Calculated properties

compound  symmetry  system  functional  remark  result
non-crystalline In–Ga–Zn oxide with [In]:[Ga]:[Zn] = 2:3:1  -  Ga atom (bonded to 4 O; 2.90 Å from the defect) at interstitial H (charge +1; as a hydroxyl; nearest metals Ga at 2.4 Å, Ga at 2.5 Å, Ga at 2.9 Å, Ga at 2.9 Å and In at 3.4 Å)  LAK on r2SCAN geometries  such values missed their lab check; a learned potential made the glass  ⁷¹Ga quadrupole coupling C_Q (eQV_zz/h) 25.4 MHz
gaseous Mo(NtBu)2(OH)2  -  name: bis(tert-butylimido)dihydroxomolybdenum  binary-encounter-Bethe (BEB) theory on G0W0 levels//ωB97X-D3(BJ)  not checked against measurements  σ_ion (total, electron impact, 10 eV) 0.307 Å²; σ_ion (total, electron impact, 12 eV) 1.32 Å²; σ_ion (total, electron impact, 15 eV) 4.95 Å²; σ_ion (total, electron impact, 20 eV) 13.2 Å²; σ_ion (total, electron impact, 30 eV) 24.9 Å²; σ_ion (total, electron impact, 50 eV) 34.7 Å²
an N dangling bond (backed by two Si) near the interface of SiO2 on Si3N4 (model 2)  -  1.6 Å into the amorphous Si3N4 from interface 2  HISS  one site in one model; one charge is only metastable; the glass itself may hold the carrier; the same calculation in HSE06 missed its lab check  ε(+1/0) − E_VBM, a-Si₃N₄ -0.27 eV
amorphous oxide of In and Ga in the atomic ratio 2:1  -  O atom (bonded to 2 In and 1 Ga; 3.21 Å from the defect) at an O vacancy (charge 0; the missing O was bonded to 1 In and 2 Ga; nearest metals Ga at 1.5 Å, In at 2.1 Å, Ga at 2.1 Å, In at 3.0 Å and In at 3.5 Å)  r²SCAN  not checked against measurements; a learned potential made the glass; with the core hole its sign may differ  O 1s BE shift (initial state only) vs. mean O BE of the defect-free film 0.15 eV; defect-induced initial-state shift in the O 1s binding energy of the same atom 0.02 eV
TiN/o-Hf₀.₅Zr₀.₅O₂/TiN stack in short circuit ((001)-oriented Pca2_1 film, N-terminated (111) electrodes)  -  8 cation planes thick, ordered alloy, rock-salt TiN strained to fit the film, abrupt single-domain model, polarization counted from cubic fluorite, with 1/2 O added for each outermost cation at its top interface, at the bottom electrode  r2SCAN+rVV10  this method missed its lab check; an electrode reconstructed; includes any change in the interface's bonding  n-type SBH difference between polarization states (away from minus toward the electrode) -2.14 eV; effective screening length λ_eff -0.149 angstrom
amorphous SiO₂ bearing 4.1 fluorine atoms per square nanometer  -  N atom (bonded to 2 C and Hf; one of 3 alike) of intact adsorbed Hf(NEtMe)4, surface coverage 0.69 nm⁻²  r2SCAN+rVV10  one small patch, and a learned potential made the glass; the surface is metastable, as it has a lower form  d(N–C) 1.45 angstrom; d(N–Hf) 2.04 angstrom; height above the topmost non-hydrogen atom of the adsorbate-free surface 1.9 angstrom
ZB gallium(III) arsenide  -  silicon atom occupying an arsenic lattice site neighboring an arsenic vacancy, charge +2, Cs symmetry, local vibrational mode: the 3rd highest of 3, mainly a stretch of Ga-Si  PBEsol at r2SCAN's lattice  -  ω_harm (64-site cell, 1 k-point) 335 1/cm
diamond-cubic germanium  Fd3̄m  interstitial manganese, at the measured lattice, charge +1, spin 2, about C3v symmetry, nucleus: Ge with 4 Ge at 2.45 to 2.53 Å and 1 Mn at 2.46 Å, 2.46 Å from the atom with the most spin  HSE06  the isotropic part lacks core polarization  isotropic hyperfine coupling A_iso of the ⁷³Ge nucleus 8.96 MHz; anisotropic ⁷³Ge hyperfine coupling constant b (A∥ = a + 2b) 0.90 MHz
indium(III) phosphide  F4̄3m  ordered alloy formed by replacing 1 out of every 8 In atoms with C, electrically neutral R3m cell of In₇CP₈, tensile test along [111], fully relaxed apart from the imposed strain  r²SCAN  not checked against measurements; the cell distorts with no load, and only one orientation of that was followed; earlier instabilities weren't tested  tensile σ_ideal (first true-stress peak) 10.0 GPa; engineering strain corresponding to the ideal tensile strength 16.7 %; change in ideal tensile strength relative to the pure host -20.3 %
pristine platinum (111) substrate  -  O atom (bonded to H and C) of intact adsorbed acetic acid, surface coverage 0.94 nm⁻²  PBEsol ΔSCF on r2SCAN+rVV10 geometries  not checked against measurements  O 1s CLS with the bare substrate's work function added, vs. gaseous AcOH (O site bonded to H and C) -1.39 eV
Zr on Ru's site in amorphous Ru50Ta50  -  mean over sites  r²SCAN  not checked against measurements; a learned potential made the glass; some hops differ from the host atom's; only 1 site gave a value; sites were chosen for an easy hop of the host's atom  energy gained on bringing a Ru vacancy from far away to a neighbouring site 0.16 eV
amorphous Al₂O₃ bearing 7.2 fluorine atoms per square nanometer  -  C atom (bonded to 3 C and Pt) of intact adsorbed Pt(MeCp)Me3, surface coverage 0.90 nm⁻²  r2SCAN+rVV10  one small patch, and a learned potential made the glass; the surface is metastable, as it has a lower form  C-C bond length (min) 1.41 angstrom; longest C–C bond 1.49 angstrom; d(C–Pt) 2.37 angstrom; height above the topmost non-hydrogen atom of the adsorbate-free surface 0.8 angstrom
gas-phase dissociative electron attachment e⁻ + SiMe3(CH2tBu) → SiMe3⁻ + CH2tBu  -  -  CCSD(T)//ωB97X-D3(BJ)  not checked against measurements  thermodynamic threshold energy at 0 K 2.88 eV
bare anatase TiO2(101)  -  surface Ti atom (bonded to 5 O, and to C of the adsorbate; 0.7 Å below the adsorbate-free surface's top heavy atom; one of 2 alike) beside intact adsorbed MgCp2, coverage 0.86 per nm²  r2SCAN ΔSCF on r2SCAN+rVV10 geometries  its lab check passed, but had no case like this; partly dissociated, with a bond stretched by over 18%; less sure for a transition metal in a compound  Ti 2p3/2 BE shift from the substrate line (initial-state part only) -0.19 eV
Mo(CH3C(CH2)(CH3)N)((CH3)3CN) adsorbed on Mo/Si-terminated tetragonal MoSi2(110)  -  -  rev-vdW-DF2  this method missed its lab check  ΔE_f [Mo(s), CH₄(g), NH₃(g), H₂(g) reference] 4.58 eV
regular silicon-oxygen bond near the interface of amorphous HfO₂ on amorphous SiO₂  -  1.3 Å into the amorphous SiO2 from interface 1, total charge 0, reaction: among the atoms of Si-O + HCl, a step that breaks Cl-H and forms O-H and Si-Cl  HSE06  one path at one site in one model; a more direct path may be much lower; more than one step, with one saddle converged; not checked against measurements  forward reaction barrier 2.65 eV